At the r²SCAN+rVV10//rev-vdW-DF2 level, H(ads) on Ru(10-15) precovered by 1,3-cyclohexadiene at 1.2 molecules per nm² (1.69 nm² cell, chd: 1,3-cyclohexadiene) (remark: the same calculation in rev-vdW-DF2 missed its lab check on clean surfaces; the clean surface's cell may differ in width) shows a change in adsorption energy relative to the clean surface (positive = weaker binding) of 0.01 eV.